Computed values

orthorhombic ScAsSe (Pnma), nitrogen-for-selenium substitution, 1 out of 8
functional: DFT (r2SCAN)
a-axis lattice constant: 6.686 Å
unit-cell parameter b: 3.587 Å
cell parameter along the c axis: 10.24 Å
mean dopant–neighbour distance over the 7 closest atoms: 2.664 Å
change in average atomic volume: 3.373 %